Computed values

## dissociation of adsorbed cyclo[C(CH₂CH₃)CH₂CH₂CH₂CHCH] into cyclo[C(CH₂CH₃)CH₂CH₂CHCHCH]* and H* on Ru(101̄1)
rev-vdW-DF2 results
C-H bond length in the transition state (breaking bond): 1.42 Å
TS imaginary mode frequency with a frozen slab (absolute value): 605 cm⁻¹
net Bader charge of the adsorbate at the transition state: -0.31 e
ZPE correction to the forward barrier: -0.12 eV

## reaction Mo(CH2CHCH2)Cp(CO)2* → Mo(cyclo[CCHCHCHCH])(CH2CHCH2)(CO)2* + H* on Mo(110) precovered with 2.9 CH2CHCH2 per nm², 1.75 nm² cell
rev-vdW-DF2 results
remark: the layer rearranges into a higher form than its reference, and a lower one may exist; the search may have missed a lower arrangement of the layer
C-H bond length in the transition state (breaking bond): 1.51 Å
TS imaginary mode frequency with a frozen slab (absolute value): 986 cm⁻¹
net Bader charge of the adsorbate at the transition state: -2.93 e
ZPE correction to the forward barrier: -0.16 eV